r2SCAN+rVV10 predicts that C5H13NO7 (P21) has a hole effective mass mh* at 8° from [001] of 2.0 m0, a b-axis hole effective mass of 6.5 m0 and a hole effective mass mh* at 8° from the (100) normal of 22 m0. r2SCAN meta-GGA gives CuRh2Sr2 (Immm, No. 71) a mean Bader effective charge QB of Sr of 1.27 e, a mean Bader effective charge QB of Rh of -1.08 e and a mean Bader effective charge QB of Cu of -0.38 e. HSE06 hybrid DFT gives Br2Ce2Si (R-3m, No. 166) a calculated minimum direct energy gap of 0.78 eV. r2SCAN meta-GGA gives CuGd3GeS7 (P63, No. 173) a Weiss temperature θW of -5.2 K. r2SCAN meta-GGA predicts that GaMgPdY (F-43m, No. 216) has a reflectance (λ = 450 nm) of 43 %, a reflectance (λ = 550 nm) of 36 %, a reflectance (λ = 633 nm) of 50 % and a reflectance (λ = 650 nm) of 55 %. r2SCAN shifted to the HSE06 gap gives La2O5Sr2 (Cmce, No. 64) a n (E ∥ a, λ = 589 nm) of 2.01, a refractive index n along [010] at λ = 589 nm of 2.05 and an index of refraction along c at a wavelength of 589 nm of 2.04. r2SCAN+rVV10 predicts that C30H22N2S6 (P-1, No. 2) has a cell volume per atom of 10.3 Å³/atom. r2SCAN+rVV10 predicts that LaH2I3 (C2/m) has a La 5d electron count per atom (filled states) of 1.7, a La 4f electron count per atom (filled states) of 0.2, a band center ε_4f − E_VBM of occupied La states of -0.79 eV, a H 1s electron count per atom (filled states) of 1.0, a band center ε_1s − E_VBM of occupied H states of -4.36 eV and an I 5p electron count per atom (filled states) of 5.3. HSE06 hybrid DFT gives Au2Na2Te4Th (C2/m, No. 12) a calculated energy band gap of 0.53 eV. r2SCAN+rVV10 gives Cs2GeTe2S (C2/m) a cell volume per atom of 41.0 Å³/atom. r2SCAN meta-GGA predicts that Y2Pt4Zn3Ga (P-4m2) has a λ_dip (reflectance) of 410 nm and a reflectivity at the dip wavelength of 38 %. HSE06 hybrid DFT gives NaP2S6V (Fdd2, No. 43) a calculated minimum direct energy gap of 2.43 eV. r2SCAN meta-GGA predicts that OsAl (Pm-3m) has a calculated energy band gap of 0.00 eV. As measured, OsAl (Pm-3m) has a band gap of 0 eV (a metal, no gap). r2SCAN meta-GGA gives Al2GaPd4Y (R-3m, No. 166) an electric field gradient Vzz at Al of 2.34 ×10²¹ V/m², an aluminum electric field gradient (EFG) asymmetry parameter of 0.00, a modulus of the aluminum nuclear quadrupole coupling e²Qq/h of 8.31 MHz and a highest ν_NQR(Al) of 2.49 MHz. r2SCAN meta-GGA gives ZrCu2Ga2 (I4/mmm) a Ga 4p electron count per atom (filled states) of 2.7 and a centre of gravity of the occupied Ga 4p states with respect to the Fermi energy of -3.08 eV. r2SCAN meta-GGA gives BaO12Rb4U3 (Im-3m, No. 229) a nearest-neighbour bond length d(U–O) of 1.91 angstrom, a nearest-neighbour bond length d(Ba–O) of 2.54 angstrom and a nearest-neighbour bond length d(Rb–O) of 3.14 angstrom. r2SCAN meta-GGA predicts that Mg2PdAu8 (C2/m) has an imaginary part of the interband dielectric function at 0.5 eV of 104, an imaginary part of the interband dielectric function at 0.75 eV of 57, an imaginary part of the interband dielectric function at 1 eV of 33, an imaginary part of the interband dielectric function at 1.25 eV of 21, an imaginary part of the interband dielectric function at 1.5 eV of 13 and an imaginary part of the interband dielectric function at 2 eV of 8.1. r2SCAN+rVV10 predicts that C16H17N3O2 (P-1, No. 2) has a cell volume per atom of 9.0 Å³/atom. r2SCAN meta-GGA predicts that LiAc2NpS5 (Cmc21) has a S 3p electron count per atom (filled states) of 4.7 and a band center ε_3p − E_VBM of occupied S states of -3.05 eV. r2SCAN+rVV10 predicts that CoNb2Se6 (C2/m, No. 12) has a net magnetization of 0.00 Bohr magnetons per atom. r2SCAN+rVV10 gives Pt3S8Te (R-3m, No. 166) a mean atoms-in-molecules (AIM) basin volume for Pt of 15.9 Å^3, a mean atoms-in-molecules (AIM) basin volume for Te of 18.7 Å^3 and a mean atoms-in-molecules (AIM) basin volume for S of 23.2 Å^3. HSE06 hybrid DFT predicts that C4H17N2O12P3Zn2 (Pc, No. 7) has a calculated energy band gap of 6.66 eV. r2SCAN meta-GGA gives Ca3MnGa3Ge2 (P-62m) an intraband plasma frequency of 2.54 eV, an RMS Fermi velocity of 4.17 ×10⁵ m/s, a ρ0 × λ of 36.5 ×10⁻¹⁶ Ω m², a ħω_p,min of 1.87 eV, a largest principal value of ωp of 2.81 eV and a ρλ along the most favorable axis of 30.7 ×10⁻¹⁶ Ω m². r2SCAN+rVV10 predicts that C4H5EuN2O7S (P21/c, No. 14) has a formation energy of -1.11 eV/atom.